DFT results

Hf2SnO5 (Pca21) | HSE06 | computed energy gap 3.07 eV